Ag₄Zn₂InGa (Cmmm), -0.75% uniaxial strain along [001] | PBEsol | volume 16.5 Å³/atom
GaAl₃PN₃ (Pm) | LDA | formation energy per atom -1.03 eV/atom
Cd₄Zn₄S₇Se (P3m1) | r2SCAN (remark: without LO-TO splitting) | highest Γ-point phonon frequency 339 1/cm
HfNb₅Pd₂ (Immm), +1% biaxial strain in the (100) plane | r2SCAN | volume 17.6 Å³/atom
GeSiC₂ (R3m), at 20 GPa | HSE12s | calculated electronic band gap 0.84 eV
L12 Ni₃In | PBEsol | net magnetic moment μ 0.17 μ_B/atom
ZnCd₂Al₂S₆ (P1) | r2SCAN+SOC (remark: doubtful: it includes the strain energy of another functional's geometry) | formation energy per atom -1.04 eV/atom
CdHfO3 (Cmcm) | r2SCAN+D3(BJ) | mean clamped-ion dielectric constant 4.711 | direction-averaged n(0) 2.170
V₃Cu₂ (I4/mmm), at 6 GPa | HSE06 | lowest zone-centre optic mode frequency (negative when imaginary) 128.3 1/cm
Hf₂SSe₂Te (P3m1) | r2SCAN+D3(BJ) (remark: without LO-TO splitting) | highest Γ-point phonon frequency 296 1/cm
Zn4SiGeO8 (F-43m) | HSE06+BSE | n_BSE(589 nm) 1.952
Ca₄PCl₅ (C2/m), -1% uniaxial strain along [100] | r2SCAN | a-axis length 17.32 Å | lattice parameter b 4.109 Å | c 7.986 Å | ρ 2.239 g/cm^3 | mean nearest-neighbour distance 2.776 Å | shortest bond length from Ca to its first coordination sphere 2.725 Å
Sc₂HfZn (P4/mmm) | r2SCAN | calculated electronic band gap 0.00 eV
diamond (C), -2.4% uniaxial strain along [111] | PBEsol (remark: without LO-TO splitting) | highest Γ-point phonon frequency 1378 1/cm [measured: unstrained C (diamond, Fd-3m): highest zone-centre phonon 1332 cm⁻¹ (single crystal, T2g, Raman)]
In₄NP₃ (R3m) | HSE06 | volume 23.0 Å³/atom
NaAgAl₂S₄ (I-4), +2% biaxial strain in the (001) plane, other dimensions held | PBEsol | energy relative to the unstrained structure 6.749 meV/atom | average of the two in-plane principal stresses (tension taken as positive) 2.391 GPa
Ba₂Au₂Sn (Immm), +3% biaxial strain in the (100) plane, other dimensions held | HSE06 | lowest zone-centre optic mode frequency (negative when imaginary) 46.17 1/cm
Fe3CoNi2 (Pmmm) | MEAM (force field) (remark: without LO-TO splitting) | highest Γ-point phonon frequency 272 1/cm
SrPdF₆ (Fm-3m), +1% biaxial strain in the (001) plane | r2SCAN | ρ 3.154 g/cm^3 | mean nearest-neighbour distance 1.971 Å | shortest bond length from F to its first coordination sphere 1.908 Å | maximum first-shell bond length around fluorine 1.915 Å | lattice strain perpendicular to the (001) planes -0.154 %
Ti₅S₂Se₆Te₂ (P3m1) | PET-OMat-S (machine-learned potential) (remark: doubtful: it includes the strain energy of another functional's geometry) | formation energy per atom -1.06 eV/atom
rock-salt ScS (Fm-3m), -2.25% uniaxial strain along [001], other dimensions held | SOGGA | lowest zone-centre optic mode frequency (negative when imaginary) 330.6 1/cm
Mn₃InC (Pm-3m) | PBEsol | volume 11.5 Å³/atom
Sc2WN4 (Fddd) | PBEsol (remark: without LO-TO splitting) | highest Γ-point phonon frequency 935 1/cm
BaCaIrGa (R3m) | WC (remark: doubtful: it includes the strain energy of another functional's geometry) | formation energy per atom -0.43 eV/atom